Calculated properties

crystal; symmetry; system; method; vacuum work function [eV]
ZrRh8Sb2; Immm; (001) surface, 6.1 Å film; HSEsol; 4.91
TaV5W6; -; (001)-oriented film, thickness ≈ 13 Å, indexed as {110} in the underlying cubic cell, Nb substituted for the outermost V; HSE06; 4.92
MgRhSi2; Cmcm, No. 63; (0 1 0) surface plane, t_film = 8.9 Å; PBEsol; 3.66
Co2NiAgAl4; Cmmm, No. 65; (1 0 0) surface plane, t_film = 9.1 Å; PBEsol; 4.09